Simulation summary

| compound | symmetry | method | elastic shear modulus [GPa] | modulus of elasticity [GPa] |
|---|---|---|---|---|
| Hf3Sb2 | I4/mmm | r²SCAN | 58 | 146 |
| AlMoP₃O₁₂ | R3̄ | r²SCAN | 50 | 121 |
| TaNaN₂ | I4̄2d | r²SCAN | 38 | 97 |
| InZnEr | P6₃mc | r²SCAN | 56 | 135 |
| TlSe-type TlInS2 | I4/mcm | r²SCAN | 13 | 34 |
| CuPtNa | Imma | r²SCAN | 50 | 128 |
| AlIn₂CuNi₁₁Te₂ | I4mm | r²SCAN | 54 | 142 |
| Ti₁₃Se₁₀S₁₆ | P3̄m1 | r²SCAN+rVV10 | 27 | 67 |
| Hf4WC4N | I4/m | r²SCAN+rVV10 | 202 | 490 |
| Ta₂Lu₅N₅ | I4/mmm | r²SCAN | 125 | 305 |
| Fe₅O₈ | C2/m | r²SCAN+U | 61 | 162 |
| Al₂Zn₃GeSe₈ | P4̄ | r²SCAN+rVV10 | 28 | 69 |